Computed values

[r2SCAN ΔSCF on r2SCAN+rVV10 geometries] pristine Si0.5Ge0.5(100) with buckled dimers in a p(2×2) arrangement, Cl atom (bonded to Hf, and to Si of the surface; one of 2 alike) of intact adsorbed HfCl4, coverage 0.82 per nm² (remark: its lab check passed, but had no case like this; one random arrangement of the alloy): BE(Cl 2p3/2) relative to E_vac of the surface prior to adsorption (single-line experimental calibration) = 204.74 eV
[PBEsol] P21/c ZrO2 with C substituting on 1.56% of anion sites, charge-balanced by O vacancies at 1.56% site concentration, stress-free, Zr32CO62 cell: ⟨ε^S⟩, static relative permittivity = 20.6, lowest principal static dielectric constant at constant strain = 17.5, second-largest principal static permittivity at constant strain = 21.6, highest principal static relative permittivity at constant strain = 22.8
[HSE06] zircon-type O4SiZr, N-on-O substitution, net spin 0 μB at charge +1 and 1 μB at charge 0 (remark: one charge is never the lowest (negative U); the same atoms are lower as another defect; a lower electronic state was found; such values missed their lab check): ΔE_rel at q = +1, initial geometry q = 0 = 2.13 eV, ΔE_rel at q = 0, initial geometry q = +1 = 4.58 eV
[RPBE] Sb migration along the hcp Ru (10-11)[1-210] symmetric tilt GB (remark: the same calculation in r2SCAN missed its lab check): activation energy for diffusion along [1-210] (including any defect formation energy) = 3.25 eV, activation energy for diffusion along [10-1-2] (including any defect formation energy) = 3.88 eV, minimum activation energy over directions, referenced to bulk diffusion = -1.15 eV, E_a,gb(min) − E_a,bulk + ΔE_seg = -1.44 eV
[DD-PBE0 on HSE06 geometries] HfO4Zr (Pc), Al-La pair (Al_Zr–La_Zr), polar orthorhombic phase, Hf and Zr in alternate (001) planes, charge -1, spin 1/2, about C1 symmetry, nucleus: Zr with 7 O at 2.06 to 2.22 Å, 2.15 Å from the atom with the most spin (remark: this charge is never the stable one; the isotropic part is numerically unsure by about 3 MHz; the isotropic part lacks core polarization): isotropic hyperfine parameter a for zirconium-91 = 6.46 MHz
[RPBE on r2SCAN geometries] trigonal CW2 (P-31m), Sn-on-W substitution, rich limits set by the pure elements or spontaneous vacancies, ignoring other compounds (remark: not checked against measurements): solution energy of Sn under W-rich conditions, relative to bulk Sn = 3.36 eV, solution energy of Sn under C-rich conditions, relative to bulk Sn = 3.31 eV
[r²SCAN] InGaZnO4 with an amorphous structure, O atom (bonded to 1 Ga and 2 Zn; 2.97 Å from the defect) at an O vacancy (charge +2; the missing O was bonded to 4 Zn; nearest metals Zn at 2.3 Å, Zn at 2.4 Å, Zn at 2.4 Å, Zn at 3.3 Å and Zn at 3.4 Å) (remark: not checked against measurements; a learned potential made the glass; without the cell's charged background, about 0.2 eV higher per unit of positive charge; with the core hole its sign may differ): O 1s binding energy shift in the initial-state approximation, relative to the O mean in the pristine film = 0.10 eV, initial-state O 1s core-level binding energy shift relative to the same atom in the defect-free structure = 0.51 eV
[r2SCAN+rVV10] amorphous-phase As2Se3, one Ar atom, at one cell's lowest site, centred 3.25 Å from the nearest atom of the undisturbed glass, closest contact Ar to Se 3.57 Å, at rest (remark: a learned potential made the glass): harmonic vibrational frequency of the guest's highest mode with the glass atoms frozen = 100 cm⁻¹, harmonic vibrational frequency of the guest's 2nd highest mode with the glass atoms frozen = 60 cm⁻¹, 3rd highest harmonic normal-mode frequency of the gas species with the glass network fixed = 40 cm⁻¹
[r²SCAN] amorphous ternary oxide containing indium and gallium in a mole ratio of 2 to 1, O atom (bonded to 3 In and 1 Ga; 2.53 Å from the defect) at an O vacancy holding one H (charge -1; as H on metal; the missing O was bonded to 2 In and 1 Ga; nearest metals Ga at 1.9 Å, In at 2.1 Å, In at 2.3 Å, In at 3.2 Å and Ga at 3.3 Å) (remark: not checked against measurements; a learned potential made the glass; metals trap two of the electrons, and in HSE06 such forms are almost never as stable as charge +1; without the cell's charged background, about 0.2 eV higher per unit of positive charge; with the core hole its sign may differ): O 1s binding energy shift in the initial-state approximation, relative to the O mean in the pristine film = 0.59 eV, initial-state O 1s core-level binding energy shift relative to the same atom in the defect-free structure = 0.51 eV
[LAK on r2SCAN geometries] amorphous ternary oxide containing indium and gallium in a mole ratio of 1 to 2, O atom (bonded to 3 Ga; 2.91 Å from the defect) at an O vacancy (charge 0; the missing O was bonded to 3 Ga; nearest metals Ga at 1.6 Å, Ga at 1.7 Å, Ga at 2.3 Å, Ga at 2.9 Å and Ga at 3.1 Å) (remark: such values missed their lab check; a learned potential made the glass): ¹⁷O C_Q = 5.49 MHz
[RPBE//r2SCAN+rVV10] bulk crystalline GaF3 (R-3c), etch reaction GaF3(s) + 3 H2O(g) → Ga(OH)3(g) + 3 HF(g) (remark: only r2SCAN+rVV10 has a lab check's verdict): overall reaction energy per removed atom = 1.86 eV
[HSE06] cubic MgO (Fm-3m), B-Ti pair (B_Mg–Ti_Mg), charge -1, spin 1, about Cs symmetry, nucleus: Ti with 6 O at 2.08 to 2.28 Å and 1 B at 2.17 Å, part of the defect and with the most spin (remark: transition-metal guests' couplings missed their lab check; much of the isotropic part may be the PAW potential's error; the orbital term is left out, and may be large): principal titanium-47 hyperfine parameter closest to zero = 18.9 MHz, principal titanium-47 hyperfine parameter of intermediate magnitude = 32.3 MHz, ⁴⁷Ti principal hyperfine coupling constant (largest in magnitude) = 39.6 MHz, core contribution to A_iso(⁴⁷Ti) = 39.7 MHz